compound	symmetry	method	ħω_p (intraband, unscreened) [eV]	lowest of the three principal unscreened plasma energies [eV]	ħω of the lowest plasmon [eV]	localized surface plasmon resonance quality factor −ε_1/ε_2 at 633 nm	solar absorptivity of the opaque material [%]	T_lum (film thickness 10 nm) [%]
V2W3Mo4	P-3m1	r2SCAN meta-GGA	6.62	6.43	10.99	0.03	36	17